Calculations on Y6TaO12 (R-3) with PBEsol+SOC yield a DOS within ~0.4 eV of EF of 0.550 states/eV per atom.